Calculated properties

We ran r²SCAN on La3RhSn5 (space group P-62m) and found that its Drude plasma energy ħΩ_p is 3.32 eV, its rms band velocity at the Fermi level is 3.89 ×10⁵ m/s, its ρλ is 19.3 ×10⁻¹⁶ Ω m², its smallest intraband plasma frequency is 2.92 eV, its ω_p,max is 3.50 eV and its resistivity–mean free path product along the best axis is 17.9 ×10⁻¹⁶ Ω m².
When Nb8Ga (space group Fmmm) is calculated with r²SCAN, the Drude plasma energy ħΩ_p is 3.72 eV, the rms band velocity at the Fermi level is 3.29 ×10⁵ m/s, the ρλ is 12.5 ×10⁻¹⁶ Ω m², the smallest intraband plasma frequency is 3.24 eV, the ω_p,max is 3.95 eV and the resistivity–mean free path product along the best axis is 11.3 ×10⁻¹⁶ Ω m².